Within r2SCAN meta-GGA, MgK$_{2}$SiTeSe$_{3}$ [Cm] (lattice fixed to that of MgTl$_{2}$SiTeSe$_{3}$) is found to have a strong-absorption onset (α = 10 μm⁻¹) of 3.636 eV, a reflectance (589 nm) of 16.73 %, an optical constant n at 589 nm of 2.384, an optical extinction coefficient at a wavelength of 589 nm of 0.000, an optical constant n at 193 nm of 2.252 and an optical extinction coefficient at a wavelength of 193 nm of 1.782.
HfZr$_{3}$O$_{8}$ [I-42m] was studied in DD-RSH-CAM, where its strong-absorption onset (α = 10 μm⁻¹) equals 6.996 eV, its reflectance (589 nm) equals 12.31 %, its optical constant n at 589 nm equals 2.081, its optical extinction coefficient at a wavelength of 589 nm equals 0.000, its optical constant n at 193 nm equals 2.527 and its optical extinction coefficient at a wavelength of 193 nm equals 0.000.